BiNa6H2Br (Fm-3m) (temperature: 300) was studied in self-consistent phonons (a learned potential corrected by r2SCAN+rVV10, on DFT's structure as the potential relaxed it when warm), where its static ω_min in the supercell (SCPH, r2SCAN-corrected ML potential, T = 300 K) equals 31 cm⁻¹, its static ω of the softest cell-doubling phonon (T = 300 K, SCPH, r²SCAN-corrected ML potential) equals 38 cm⁻¹, its lowest static optical phonon frequency at Γ (SCPH, r²SCAN-corrected potential, 300 K) equals 43 cm⁻¹, its anharmonicity measure σ including zero-point motion at 300 K from SCPH with an r2SCAN-corrected potential equals 0.38, its V(300 K) from SCPH with an ML potential corrected to r²SCAN equals 21.86 Å³/atom and its vibrational free energy at 300 K from SCPH with an r2SCAN-corrected potential equals -13.8 meV atom⁻¹.